{"formula": "Sc3Rh", "sg": "Pnma, no. 62", "xc": "HSE06", "remark": "doubtful: it includes the strain energy of another functional's geometry", "formation energy [eV per atom]": -0.67}
{"formula": "Au3Sn2Sb2", "sg": "C2/m, no. 12", "xc": "SevenNet-0 (machine-learned potential)", "formation energy [eV per atom]": -0.13}
{"formula": "Rb2AuCuTe2", "sg": "C2/m", "xc": "r2SCAN", "formation energy [eV per atom]": -0.75}
{"formula": "V11Ir", "sg": "Immm, no. 71", "xc": "SevenNet-0 (machine-learned potential)", "formation energy [eV per atom]": -0.17}
{"formula": "SrCuAs", "sg": "P-6m2, no. 187", "xc": "PET-OMat-S (machine-learned potential)", "formation energy [eV per atom]": -0.77}
{"formula": "HfSn2S6", "sg": "C2/m, no. 12", "case": "freestanding sheet, 1 layer", "xc": "rev-vdW-DF2", "formation energy [eV per atom]": -0.81}
{"formula": "CoPdAu2Sn4", "sg": "C2/m, no. 12", "xc": "BLYP", "remark": "doubtful: it includes the strain energy of another functional's geometry", "formation energy [eV per atom]": -0.08}
{"formula": "NbNiAl2", "sg": "P4/mmm, no. 123", "xc": "r2SCAN-L", "remark": "doubtful: it includes the strain energy of another functional's geometry", "formation energy [eV per atom]": -0.53}
{"formula": "Rh4PtAl5", "sg": "P4/mmm, no. 123", "xc": "r2SCAN", "formation energy [eV per atom]": -1.12}
{"formula": "Ni2Nb4S8TeSe3", "sg": "P1, no. 1", "xc": "r2SCAN+D3(BJ)", "formation energy [eV per atom]": -0.93}
{"formula": "ThNAt", "sg": "P4/nmm, no. 129", "case": "freestanding sheet, 1 layer", "xc": "PET-MAD-S 1.6+D3(BJ) (machine-learned potential)", "formation energy [eV per atom]": -1.97}
{"formula": "Zr4VCN4", "sg": "I4mm", "xc": "SevenNet-l3i5 (machine-learned potential)", "formation energy [eV per atom]": -1.35}
{"formula": "cobalt ditelluride", "sg": "C2/m, no. 12", "experiment": "CoTe2 (Pnnm): formation enthalpy -19.5 kcal/mol (measured at 603-723 K, corrected to 298 K with estimated heat capacity change, emf cell)", "xc": "r2SCAN+rVV10", "formation energy [eV per atom]": -0.18}
{"formula": "Y8CoAg2", "sg": "C2/m", "xc": "PET-OMat-S (machine-learned potential)", "formation energy [eV per atom]": -0.14}
{"formula": "K2LiHgF6", "sg": "Fm-3m, no. 225", "xc": "r2SCAN-L", "formation energy [eV per atom]": -2.26}
{"formula": "WSTe", "sg": "F-43m", "xc": "r2SCAN+D3(BJ)", "formation energy [eV per atom]": -0.48}
{"formula": "bismuth scandate", "sg": "R3c, no. 161", "xc": "PBEsol", "formation energy [eV per atom]": -2.46}
{"formula": "Co6Al5Ge", "sg": "Cmmm, no. 65", "xc": "BEEF-vdW", "remark": "doubtful: it includes the strain energy of another functional's geometry", "formation energy [eV per atom]": -0.51}
{"formula": "AgGe2As3", "sg": "Cc, no. 9", "xc": "PBEsol", "formation energy [eV per atom]": 0.06}
{"formula": "SiSb2Te4", "sg": "R-3m, no. 166", "case": "freestanding sheet, 1 layer", "xc": "LDA", "remark": "doubtful: it includes the strain energy of another functional's geometry", "formation energy [eV per atom]": 0.01}
{"formula": "La4Al3O10", "sg": "I4/mmm, no. 139", "xc": "HSE06", "formation energy [eV per atom]": -3.34}
{"formula": "AuSnSb", "sg": "R3", "xc": "MACE-MPA-0 (machine-learned potential)", "formation energy [eV per atom]": -0.06}
{"formula": "Ge8Sn4SeSTe10", "sg": "Cm", "xc": "SOGGA", "remark": "doubtful: it includes the strain energy of another functional's geometry", "formation energy [eV per atom]": -0.18}
{"formula": "CsRb3Pd2Se4", "sg": "Cm", "xc": "HSE06", "formation energy [eV per atom]": -1.03}